Simulation summary

| Compound | Symmetry | System | Theory | Remark | Result |
|---|---|---|---|---|---|
| sapphire (aluminium oxide) | - | missing Al atom adjacent to a Mg atom occupying an Al lattice site (VAl–MgAl), charge -1, spin 1/2, about C1 symmetry, nucleus: O with 4 Al at 1.85 to 2.08 Å, 2.28 Å from the atom with the most spin | r2SCAN on HSE06 geometries | the ground state is unsure; in a test radical the isotropic part was over 25% off the all-electron value | isotropic ¹⁷O hyperfine coupling a -39.6 MHz; axial ¹⁷O hyperfine coupling b (A∥ = a + 2b) -25.2 MHz |
| quartz (silicon dioxide) | P3221 | vanadium atom occupying a Si lattice site, charge -1, spin 1, about C2 symmetry, nucleus: O with 2 Si at 1.60 to 1.63 Å, 4.1 Å from the atom with the most spin, mean of 2 alike | DD-PBE0 on HSE06 geometries | - | isotropic ¹⁷O hyperfine coupling a -0.43 MHz; axial ¹⁷O hyperfine coupling b (A∥ = a + 2b) -0.19 MHz; quadrupole coupling eQVzz/h of ¹⁷O -5.22 MHz; net spin on the atom (in its Voronoi cell) 0.001 electrons |
| monoclinic hafnium dioxide | - | N interstitial defect adjacent to a H interstitial defect (N_{i}–H_{i}), charge -1, spin 1/2, about C1 symmetry, nucleus: O with 1 N at 2.06 Å, 3 Hf at 2.09 to 2.15 Å and 1 H at 2.26 Å, 2.06 Å from the atom with the most spin | HSE06 hybrid DFT | this charge is never the stable one | isotropic ¹⁷O hyperfine coupling a -57.9 MHz; axial ¹⁷O hyperfine coupling b (A∥ = a + 2b) -58.2 MHz; quadrupole coupling eQVzz/h of ¹⁷O -3.02 MHz; field-gradient asymmetry η 0.44; net spin on the atom (in its Voronoi cell) 0.335 electrons; net s spin on the atom (in its PAW sphere) 0.009 electrons |
| InGaZnO4 (IGZO) | P2/m | N atom occupying an O lattice site adjacent to an Al atom occupying a Zn lattice site (NO–AlZn), Ga and Zn ordered in rows, charge +1, spin 1/2, on the O site with 2 Ga and 2 Zn at a mean 2.03 Å, about Cs symmetry, nucleus: O with 1 Al at 1.84 Å and 3 In at 2.22 to 2.23 Å, 2.7 Å from the atom with the most spin | PBEsol on HSE06 geometries | - | isotropic ¹⁷O hyperfine coupling a -6.54 MHz; axial ¹⁷O hyperfine coupling b (A∥ = a + 2b) -7.86 MHz; quadrupole coupling eQVzz/h of ¹⁷O 0.26 MHz; net spin on the atom (in its Voronoi cell) 0.047 electrons |